1. Rh in Fm-3m, C-H pair (interstitial C and interstitial H), 108-site supercell, 3.98 Å apart, sharing 1 host neighbour, C beside 6 Rh, H beside 6 Rh: DFT (r2SCAN) excess relaxation volume of the pair over the two separated defects combined 0.1 Å³, maximum host-atom displacement 0.11 Å, partial charge on carbon from Bader analysis -0.56 e, closest C-Rh contact 1.98 Å, partial charge on hydrogen from Bader analysis -0.09 e, closest H-Rh contact 1.83 Å
2. cubic cobalt in Fm-3m, Mn-F complex (substitutional Mn and off-center substitutional F on two Co sites), 108-site supercell, 2.05 Å apart, on lattice sites 2.48 Å apart, sharing 2 host neighbours, F beside 2 Co: DFT (r2SCAN) excess relaxation volume of the pair over the two separated defects combined -0.3 Å³, maximum host-atom displacement 0.13 Å, partial charge on manganese from Bader analysis 0.64 e, closest Mn-Co contact 2.52 Å, distance of the manganese atom from its nominal lattice position 0.03 Å, partial charge on fluorine from Bader analysis -0.77 e
3. hexagonal ruthenium in P63/mmc, B_i-H_i defect pair, 96-site supercell, 3.49 Å apart, sharing 1 host neighbour, B beside 6 Ru, H beside 6 Ru: DFT (r2SCAN) excess relaxation volume of the pair over the two separated defects combined 0.0 Å³, maximum host-atom displacement 0.13 Å, partial charge on boron from Bader analysis -0.04 e, closest B-Ru contact 2.01 Å, partial charge on hydrogen from Bader analysis -0.20 e, closest H-Ru contact 1.90 Å
4. cubic iridium in Fm-3m, Ru-O complex (substitutional Ru and off-center substitutional O on two Ir sites), 108-site supercell, 2.96 Å apart, on lattice sites 2.72 Å apart, sharing 1 host neighbour, O beside 3 Ir: DFT (r2SCAN) excess relaxation volume of the pair over the two separated defects combined 0.1 Å³, maximum host-atom displacement 0.11 Å, partial charge on ruthenium from Bader analysis 0.38 e, closest Ru-Ir contact 2.67 Å, distance of the ruthenium atom from its nominal lattice position 0.03 Å, partial charge on oxygen from Bader analysis -0.79 e